Computed values

r2SCAN + Boltzmann transport predicts that Ni$_2$AuSn$_4$ in No. 166 (remark: this method missed its lab check) has an a-axis phonon-limited resistivity at 295 K of 7.84 μΩ·cm, a c-axis phonon-limited resistivity at 295 K of 19.2 μΩ·cm and a direction-averaged phonon-limited resistivity at 295 K of 9.77 μΩ·cm.